α-gallium oxide, W_Ga center, q = +3, defect density 1×10²⁰ cm⁻³, without phonon-carrier scattering / PBEsol (partly with r²SCAN force constants) + T-matrix and Boltzmann transport (remark: the same calculation in r2SCAN missed its lab check on dopants that give free carriers; the defect's scattering is probably a little low) / average phonon-defect scattering rate at 1.5 THz due to force-constant changes only 5.0 ns⁻¹ / average phonon-defect scattering rate at 2 THz due to force-constant changes only 21 ns⁻¹ / average phonon-defect scattering rate at 3 THz due to force-constant changes only 170 ns⁻¹ / average phonon-defect scattering rate at 4 THz due to force-constant changes only 120 ns⁻¹ / average phonon-defect scattering rate at 6 THz due to force-constant changes only 130 ns⁻¹ / average phonon-defect scattering rate at 8 THz due to force-constant changes only 140 ns⁻¹